First-principles data

Calculations on lithium metaborate (No. 9) with r²SCAN (remark: without LO-TO splitting) yield a highest optical phonon frequency at Γ of 1497 cm⁻¹.

Calculations on GaSbSeTe2 (Cm) with rVV10 yield a calculated band-gap energy of 0.00 eV.

With EAM (force field), we obtain for Fe2CoPd3 (P2/m) a G_VRH of 57.61 GPa, a Young's modulus (Voigt–Reuss–Hill average) of 156.4 GPa, a Poisson's ratio ν_H in the Hill approximation of 0.357, a speed of sound (longitudinal, polycrystalline) of 5.042 km/s, a transverse elastic wave velocity in the polycrystal of 2.375 km/s and a Debye temperature (elastic) of 336.1 K.

Calculations on AlIrO4 (No. 109) with SevenNet-l3i5 (machine-learned potential) yield a G_VRH of 105.0 GPa, a Young's modulus (Voigt–Reuss–Hill average) of 275.2 GPa, an elastic stiffness constant C11 of 455.9 GPa, an elastic stiffness constant C12 of 75.61 GPa, an elastic stiffness constant C13 of 169.2 GPa and an elastic stiffness constant C33 of 439.4 GPa.

With GGA-PBEsol, we obtain for Ca3GeO5 (No. 215) an electron band mass of 0.42 m0.

Calculations on Hf5Te (C2/m) with r2SCAN+SOC (remark: doubtful: it includes the strain energy of another functional's geometry) yield a ΔH_f of -0.15 eV/atom.

Calculations on TiV3 (P4/nmm) with GGA-PBEsol (remark: doubtful) yield a basal-plane ρ_e-ph at 300 K of 52.49 μΩ-cm, a ρ_c (phonon-limited, 300 K) of 139.9 μΩ-cm, an electron-phonon coupling constant λ of 1.972 and a 300 K electron mean free path of 0.963 nm.

Calculations on BaLaCd2Sn2 (P-3m1) with GGA-PBEsol yield a bulk resistivity at room temperature of 86.0 μΩ-cm.

Calculations on CaMg2S3 (No. 71) with r²SCAN yield a cell length a of 3.774 angstrom, a b lattice parameter of 5.444 angstrom, a cell length c of 11.37 angstrom, a volumetric mass density of 2.629 g/cm3 and an average distance from each atom to its closest neighbor of 2.611 angstrom.

Calculations on HgPb3S2Te2 (No. 156) with GGA-PBEsol yield a V/N of 35.7 A^3/atom.

With HISS, we obtain for ordered Mg0.2Zn0.8Se (No. 119) a calculated E_g^dir of 3.033 eV.

With LDA, we obtain for Ru5Ti (No. 65) an average DOS within approximately ±0.2 eV of the Fermi level of 1.068 states/eV per atom.

With vdW-DF2, we obtain for barium sulfite (No. 11) a calculated E_g^dir of 4.341 eV.

Calculations on ordered MgSe0.2Te0.8 (No. 119) with MACE-MPA-0 (machine-learned potential) yield a B_0 of 39 GPa.

With HSE, we obtain for InPtZr6 (No. 200) an average DOS within approximately ±0.2 eV of the Fermi level of 0.862 states/eV per atom, a G_VRH of 49.45 GPa, a Young's modulus (Voigt–Reuss–Hill average) of 129.8 GPa, an elastic stiffness constant C11 of 215.7 GPa, an elastic stiffness constant C12 of 65.18 GPa and an elastic stiffness constant C44 of 37.11 GPa.

With r2SCAN+D4, we obtain for ZnSbAs (P3m1) (on the lattice of HgSbAs) an average DOS within approximately ±0.2 eV of the Fermi level of 0.362 states/eV per atom and an average electron speed at the Fermi level of 8.193 10⁵ m/s.

Calculations on phosphorus (No. 10) with HSE06+D3(BJ) yield an average DOS within approximately ±0.4 eV of the Fermi level of 0.046 states/eV per atom.

With HSE, we obtain for S2TeZn3 (No. 119) (+3.6% equibiaxial strain in (001)) a V/N of 23.3 A^3/atom.

Calculations on NaNbS3 (R-3) with HSE yield an elastic stiffness constant C13 of 21.44 GPa, an elastic stiffness constant C33 of 40.19 GPa, an elastic stiffness constant C44 of 11.30 GPa, a Poisson's ratio ν_H in the Hill approximation of 0.318, a speed of sound (longitudinal, polycrystalline) of 4.334 km/s and a transverse elastic wave velocity in the polycrystal of 2.240 km/s.

With GGA-PBEsol, we obtain for Ge3SiVW (No. 8) an average DOS within approximately ±0.2 eV of the Fermi level of 0.365 states/eV per atom, a G_VRH of 142.3 GPa, a Young's modulus (Voigt–Reuss–Hill average) of 337.1 GPa, a Drude plasma energy ħω_p averaged over directions of 3.671 eV, a directionally averaged resistivity–mean free path product of 16.81 10⁻¹⁶ Ω m² and a Poisson's ratio ν_H in the Hill approximation of 0.184.

Calculations on Cu3HfS4 (No. 215) with GGA-PBEsol yield a lowest Γ-point phonon frequency excluding acoustic modes (imaginary reported as negative) of 80.51 cm⁻¹, an electron-phonon coupling constant λ of 0.446 and a 300 K electron mean free path of 2.410 nm.

With AFQMC, we obtain for ordered Ba0.5Sr0.5Te (No. 123) an E_coh per atom of 4.108 eV/atom.

With GGA-PBEsol, we obtain for C8Lu (No. 191) a lowest Γ-point phonon frequency excluding acoustic modes (imaginary reported as negative) of 142.1 cm⁻¹.

With rVV10, we obtain for O8SiSn6 (No. 216) a ΔH_f of -1.72 eV/atom.

Calculations on Ag4AuIn (No. 156) with PET-OMAD-S (machine-learned potential) yield an elastic stiffness constant C44 of 33.93 GPa, a Poisson's ratio ν_H in the Hill approximation of 0.379, a speed of sound (longitudinal, polycrystalline) of 3.498 km/s, a transverse elastic wave velocity in the polycrystal of 1.543 km/s and a Debye temperature (elastic) of 199.2 K.

Calculations on HgSe2Te2Zn3 (No. 156) with PET-MAD-S 1.6 (machine-learned potential) yield an elastic stiffness constant C44 of 18.31 GPa, a Poisson's ratio ν_H in the Hill approximation of 0.309, a speed of sound (longitudinal, polycrystalline) of 3.539 km/s, a transverse elastic wave velocity in the polycrystal of 1.860 km/s and a Debye temperature (elastic) of 205.9 K.

With vdW-DF3-opt1, we obtain for KNaMgTe2 (I-4m2) a ΔH_f of -0.96 eV/atom.

With GGA-PBEsol, we obtain for MgCdHgS3 (Cm) an electron band mass of 0.14 m0.

Calculations on hcp nickel (applied [1-100]–[11-20] shear of +1.5%) with LDA (VWN) yield an average DOS within approximately ±0.2 eV of the Fermi level of 1.980 states/eV per atom, an average electron speed at the Fermi level of 2.007 10⁵ m/s, a DOS spin polarization near E_F of -82.26 % and a largest local magnetic moment (spin contribution) of 0.643 Bohr magnetons. In the lab, unstrained Ni (fcc, Fm-3m) shows an ordered moment of 0.6 μB (for Ni, 0 K, neutron diffraction).

With r²SCAN, we obtain for MgPtScZn (No. 216) a bulk resistivity at room temperature of 15.3 μΩ-cm.

Calculations on K2ZnSiS4 (I-4) with HSE yield a calculated band-gap energy of 4.45 eV.

With r²SCAN, we obtain for BaSe4W (No. 141) a V/N of 36.6 A^3/atom.